In2Al4As3P3 (space group P3m1, #156), (0001)-plane biaxial strain: -1.5%
functional: r2SCAN meta-GGA
hole mass (harmonic mean over directions): 0.297 m_e
energy relative to the unstrained cell: 5.622 meV/atom
mean in-plane stress, positive in tension: -2.606 GPa